Within GLLB-SC, ordered Ba0.5Ca0.5Se0.25S0.25Te0.5 [Pm] (periodic 1/1 multilayer) (remark: doubtful) is found to have a mean electron effective mass of 0.41 electron masses.